CdZnSSe (space group Pmn21), (100) surface, 8.1 Å thick film by PBEsol → ionization potential (IP) 6.0 eV
LiSn3BiTe5 (space group R3m), (11-20) surface, 6.6 Å thick film by r2SCAN → ionization potential (IP) 4.8 eV